At the HSE06 level, Ni<sub>5</sub>Ta (F-43m) shows a density of states within about 0.2 eV of the Fermi level of 0.435 states/eV per atom, a shear modulus (Hill average) of 113.7 GPa, a Young's modulus (Hill average) of 294.4 GPa, an elastic constant C11 of 375.6 GPa, an elastic constant C12 of 171.1 GPa and an elastic constant C44 of 122.0 GPa.
According to optB88-vdW, PtPdBa<sub>8</sub>P<sub>2</sub> (C2/m) (remark: doubtful: it includes the strain energy of another functional's geometry) has an energy of mixing from Ba4PtP and Ba4PdP in the P2/m structure of -0.200 meV/atom.
At the PET-OMat-S (machine-learned potential) level, Ag<sub>3</sub>Li<sub>5</sub> (Cmmm) (remark: doubtful: it relaxed to a cell whose proportions differ from the given one's by over 8%) shows an energy of formation of -0.20 eV/atom.
According to N12, Cu<sub>3</sub>Rb<sub>2</sub>KAsP (R3m) has a volume of 25.3 Å³/atom.
At the GGA-PBEsol level, ordered Mg<sub>0.4</sub>Zn<sub>0.6</sub>S (R3m) shows a static permittivity of 8.1.
According to r2SCAN+D3(BJ)-ATM, Ag<sub>2</sub>SiS<sub>3</sub> (Cc) (-3% uniaxial strain along [010]) has a mean electronic relative permittivity of 6.290 and a long-wavelength refractive index (mean over directions) of 2.508.
According to optB88-vdW, Al<sub>4</sub>Cu<sub>2</sub>PtIr (P3m1) has a density of states within about 0.2 eV of the Fermi level of 0.286 states/eV per atom.
According to PET-OMAD-S (machine-learned potential), diamond cubic elemental tin (+2.25% shear strain between [110] and [001]) has an energy relative to the unstrained cell of 1.279 meV/atom and a shear stress of 0.522 GPa.
At the r²SCAN level, Ir<sub>2</sub>HfB<sub>2</sub> (I4/mmm) shows a lowest optical phonon at the zone centre (negative if imaginary) of 104.4 cm⁻¹.
According to rev-vdW-DF2, ordered Ta<sub>1.5</sub>Nb<sub>0.5</sub>C (Pm) has a calculated band gap of 0.00 eV.
According to LDA, ordered Hf<sub>0.5</sub>Ti<sub>0.5</sub>GeO<sub>4</sub> (Cmm2) has an energy of formation of -2.75 eV/atom.
At the GGA-PBEsol level, In<sub>2</sub>AgAuNi (P3m1) shows an elastic constant C33 of 173.6 GPa, an elastic constant C44 of 33.95 GPa, a Poisson's ratio (Hill average) of 0.389, a longitudinal speed of sound in a polycrystal of 3.618 km/s, a transverse speed of sound in a polycrystal of 1.544 km/s and an elastic Debye temperature of 196.1 K.